At the HSE06 level, LaAl3Br12 [P3121] shows a theoretical band gap E_g of 4.85 eV.
At the r2SCAN+rVV10 level, Ba2Ga2I [P63/mmc] shows a theoretical band gap E_g of 0.00 eV.